Calculated properties

Task: estimate the hybrid DFT (HSE06) result for Pb2HfO6 (#60).
Answer: calculated smallest valence-to-conduction band separation at the same k-point 2.04 eV and calculated fundamental gap including spin–orbit effects 2.06 eV

Q: What does hybrid DFT (HSE06) give for Sc3O4F (C2/m)?
A: The calculated smallest valence-to-conduction band separation at the same k-point is 6.38 eV.